Computed values

- PtNiGeSi (P21/m): PET-OMat-S (machine-learned potential) formation energy from the elements -0.48 eV atom⁻¹
- PbSnSTe (R3m), (11-20) face, d_slab = 4.4 Å: MACE-MPA-0 (machine-learned potential) surface formation energy 0.12 J m-2
- MnRh (Pm-3m): DFT-PBEsol (remark: doubtful) average electron speed at the Fermi level 3.608 10⁵ m/s
- B20 cobalt monosilicide (P213), (001) face, d_slab = 4.4 Å: DFT-PBE (remark: doubtful: it includes the strain energy of another functional's geometry) surface formation energy 1.84 J m-2
- β-molybdenum diboride (R-3m), (11-20) face, d_slab = 9.1 Å: PBE+rVV10L calculated energy gap 0.00 eV; vs experiment: bulk MoB2 (phase not stated): band gap 0 eV (a metal, no gap)
- ZrSnS4 (P2/m): PET-OMat-S+D3(BJ) (machine-learned potential) lowest zone-center optical phonon frequency (negative if imaginary) 50.25 cm-1
- Cs2PdI6 (I4/mmm): DFT (r2SCAN) calculated energy gap 0.71 eV
- ordered SnGe0.5Si1.5N4 (C2): DFT-PBE a-axis lattice constant 9.721 angstrom, lattice constant b 6.924 angstrom, lattice parameter c 6.826 angstrom
- stannic oxide (P3221), (0001) face, d_slab = 6.4 Å: DFT-PBE surface formation energy 0.76 J m-2
- beta′-AgCd, (110) face, d_slab = 7.0 Å: DFT (r2SCAN) surface formation energy 0.78 J m-2
- TaIrSi (Pnma), (010) surface, 5.7 Å film: DFT-PBE DOS within ~0.2 eV of EF 0.671 states/eV per atom
- LiAgTa2O6 (R3), neutral antisite Ag on the Li sublattice, 40-atom supercell, referenced to the pure elements: DFT-PBEsol ΔEf 3.72 eV
- ordered GaTe0.5Se0.5, 2D sheet: HSE06@PBE (remark: doubtful) E_vac − E_CBM 3.79 eV
- FeRu (Fd-3m), (001) face, d_slab = 3.7 Å: PET-OMat-S (machine-learned potential) (remark: not the ground state) surface formation energy 2.50 J m-2
- VFeN2 (P-4m2), substitutional Mn on the vanadium site, site fraction 1/8: DFT-PBEsol a-axis lattice constant 3.043 angstrom, lattice parameter c 4.228 angstrom, doped-site bond distance d_avg, averaged over the 4 nearest neighbours 1.813 angstrom, relative change in volume per atom -0.915 %
- ordered Sn0.5Si0.5O2 (Pmn21), (100) face, d_slab = 4.4 Å: DFT-PBEsol surface formation energy 1.76 J m-2
- ordered Ga0.5Al0.5P0.5Sb0.5 (R3m): PBE0@PBE calculated largest Eg near the Fermi energy 1.522 eV, calculated ε(lowest unoccupied) − ε(highest occupied) 1.522 eV
- CdHg4Se4Te (Imm2), (010) surface, 9.0 Å film: DFT (r2SCAN) calculated energy gap 0.79 eV
- ZrSSe (P63mc), 2D sheet, 4 monolayers: PBE+D3(BJ) (remark: doubtful) E_vac − E_CBM 5.70 eV
- TiCrC2 (R-3m), (11-20) surface, 8.8 Å film: DFT-PBEsol (remark: doubtful) DOS within ~0.2 eV of EF 0.459 states/eV per atom
- AuGa, (001) film, about 10 Å thick, with Al for the outermost Ga: DFT-PBE (remark: doubtful) DOS within ~0.2 eV of EF 0.447 states/eV per atom
- PdPtSTe (R3m), sheet, 3 layers: DFT (LDA) DOS within ~0.2 eV of EF 0.559 states/eV per atom
- LiAgCl2 (R-3m), (11-20) surface, 5.6 Å film: DFT-PBEsol mean NN distance 2.431 angstrom, z_max − z_min of the slab's atomic positions 3.759 angstrom, shortest nearest-neighbor distance 2.314 angstrom
- Li8PNH2 (I-4): PET-MAD-S 1.6 (machine-learned potential) Hill shear modulus 17.67 GPa, E_VRH 45.16 GPa, highest Γ-point phonon frequency of the simulation cell 910.4 cm-1, energy of mixing ΔE_mix (reference states: Li4NH and Li4PH, both in space group I41/a) 37.28 meV/atom, Voigt-Reuss-Hill Poisson ratio ν_VRH 0.278